{"compound": "CaCuSn", "space_group": "P4/nmm", "system": "(100) surface, 11.1 Å film", "method": "PBEsol", "density of states within about 0.2 eV of the Fermi level [states/eV per atom]": 0.392}
{"compound": "Cu2 Mo1 Ti3", "space_group": "P4/mmm", "method": "SG4", "density of states within about 0.2 eV of the Fermi level [states/eV per atom]": 1.211}
{"compound": "Ge1 Hf1 Te1", "space_group": "P4/nmm", "system": "(100) surface, thickness t = 7.7 Å", "method": "rev-vdW-DF2", "density of states within about 0.2 eV of the Fermi level [states/eV per atom]": 0.263}
{"compound": "Nb1 Ru3", "space_group": "P63/mmc", "method": "rVV10", "density of states within about 0.2 eV of the Fermi level [states/eV per atom]": 1.345}
{"compound": "Ga4 Ir3 Pt1", "space_group": "P4/mmm", "system": "(110) surface, thickness t = 8.2 Å", "method": "HSE06", "density of states within about 0.2 eV of the Fermi level [states/eV per atom]": 0.289}
{"compound": "Mg4 Ni1 Rh1", "space_group": "P4/mmm", "system": "(110) surface, thickness t = 8.8 Å", "method": "r²SCAN", "remark": "doubtful", "density of states within about 0.2 eV of the Fermi level [states/eV per atom]": 0.460}
{"compound": "Sr2Ag2Ge", "space_group": "C2/c", "system": "(010) surface, 6.0 Å film", "method": "PBEsol", "density of states within about 0.2 eV of the Fermi level [states/eV per atom]": 0.740}
{"compound": "Bi2 Cu1 Ti4", "space_group": "I4/mcm", "system": "(101) surface, thickness t = 8.7 Å", "method": "r²SCAN", "density of states within about 0.2 eV of the Fermi level [states/eV per atom]": 1.187}
{"compound": "Hf1 Mg1 Zn2", "space_group": "Fm-3m", "system": "(110) surface, thickness t = 6.9 Å", "method": "r²SCAN", "density of states within about 0.2 eV of the Fermi level [states/eV per atom]": 0.501}
{"compound": "Hf2 S4 Se2 Ta1", "space_group": "C2/m", "system": "nanosheet, number of layers: 4", "method": "SCAN+rVV10", "density of states within about 0.2 eV of the Fermi level [states/eV per atom]": 0.330}
{"compound": "Au1 Br5 La4", "space_group": "C2/m", "method": "OFR2", "density of states within about 0.2 eV of the Fermi level [states/eV per atom]": 0.554}
{"compound": "As1 C1 Sb2 Zr4", "system": "thin (11-20)-oriented layer, thickness ≈ 7 Å", "method": "HSE06", "density of states within about 0.2 eV of the Fermi level [states/eV per atom]": 0.508}
{"compound": "Ge2 La1 Ni4", "space_group": "I4/mcm", "system": "(101) surface, thickness t = 5.2 Å", "method": "PBEsol", "density of states within about 0.2 eV of the Fermi level [states/eV per atom]": 0.778}
{"compound": "Mo1 P1 Rh1", "space_group": "Pnma", "system": "(010) surface, thickness t = 3.9 Å", "method": "r2SCAN+rVV10", "density of states within about 0.2 eV of the Fermi level [states/eV per atom]": 1.134}
{"compound": "Sc4ZrAg5", "space_group": "P4/mmm", "system": "(110) surface, 4.7 Å film", "method": "PBEsol", "density of states within about 0.2 eV of the Fermi level [states/eV per atom]": 1.447}
{"compound": "Ru1 Ta2", "space_group": "I4/mmm", "system": "(001) surface, thickness t = 19.3 Å", "method": "r2SCAN+SOC", "density of states within about 0.2 eV of the Fermi level [states/eV per atom]": 1.064}
{"compound": "P1 Pt1 S1", "space_group": "P213", "system": "(001) surface, thickness t = 8.7 Å", "method": "r2SCAN+D3(BJ)", "density of states within about 0.2 eV of the Fermi level [states/eV per atom]": 0.335}
{"compound": "C1 Sb2 Sc2 Y2", "space_group": "I4/mmm", "system": "(100) surface, thickness t = 11.1 Å", "method": "HSE06", "density of states within about 0.2 eV of the Fermi level [states/eV per atom]": 0.648}
{"compound": "As1 In3 S2", "space_group": "Immm", "system": "(100) surface, thickness t = 7.9 Å", "method": "r²SCAN", "density of states within about 0.2 eV of the Fermi level [states/eV per atom]": 0.160}
{"compound": "CaLaS2", "space_group": "P4/mmm", "system": "(110) surface, 8.6 Å film", "method": "r²SCAN", "remark": "doubtful", "density of states within about 0.2 eV of the Fermi level [states/eV per atom]": 0.330}
{"compound": "Al3 Cu2 Ni1 Y3", "space_group": "P-62m", "system": "(10-10) surface, thickness t = 12.0 Å", "method": "PBEsol", "density of states within about 0.2 eV of the Fermi level [states/eV per atom]": 0.891}
{"compound": "Cu2 Mg1 Pt1 Sc4", "space_group": "R-3m", "system": "(10-10) surface, thickness t = 6.7 Å", "method": "HSE06", "density of states within about 0.2 eV of the Fermi level [states/eV per atom]": 0.611}
{"compound": "Ba1 Cu1 Ge3", "space_group": "I4mm", "method": "PBEsol", "density of states within about 0.2 eV of the Fermi level [states/eV per atom]": 0.216}
{"compound": "Ag8 Cu1", "space_group": "P-31m", "system": "(0001) surface, thickness t = 6.9 Å", "method": "r²SCAN", "remark": "doubtful", "density of states within about 0.2 eV of the Fermi level [states/eV per atom]": 0.258}
{"compound": "P2 Pd8 Sb1", "space_group": "C2/m", "system": "(100) surface, thickness t = 3.5 Å", "method": "r2SCAN+SOC", "density of states within about 0.2 eV of the Fermi level [states/eV per atom]": 0.735}
{"compound": "Fe3Al2Si", "space_group": "P63/mmc", "system": "(10-10) surface, 8.3 Å film", "method": "HISS", "density of states within about 0.2 eV of the Fermi level [states/eV per atom]": 0.234, "spin polarisation near the Fermi level [%]": 4.69, "largest spin moment on one atom [μB]": 2.800}
{"compound": "Hf2 N2 Zr1", "space_group": "R3m", "method": "HSE06", "density of states within about 0.2 eV of the Fermi level [states/eV per atom]": 0.419}
{"compound": "Al1 Ca4 Zn2", "space_group": "R-3m", "system": "(0001) surface, thickness t = 8.4 Å", "method": "PBEsol", "density of states within about 0.2 eV of the Fermi level [states/eV per atom]": 0.616}
{"compound": "Y4HfN5", "space_group": "I4/m", "system": "(110) surface, 16.0 Å film", "method": "HSE06", "density of states within about 0.2 eV of the Fermi level [states/eV per atom]": 0.213}
{"compound": "Ag1 Cu1", "space_group": "P4/mmm", "system": "(110) surface, thickness t = 4.1 Å", "method": "r2SCAN+D4", "remark": "doubtful", "density of states within about 0.2 eV of the Fermi level [states/eV per atom]": 0.253}
{"compound": "Pt3Pd2Ga", "space_group": "C2/m", "system": "(010) surface, 4.2 Å film", "method": "PBEsol", "density of states within about 0.2 eV of the Fermi level [states/eV per atom]": 1.717}
{"compound": "Eu1 Ir2 Si2", "space_group": "I4/mmm", "system": "(100) surface, thickness t = 8.1 Å", "method": "PBEsol", "density of states within about 0.2 eV of the Fermi level [states/eV per atom]": 1.118, "spin polarisation near the Fermi level [%]": 59.71, "largest spin moment on one atom [μB]": 6.799}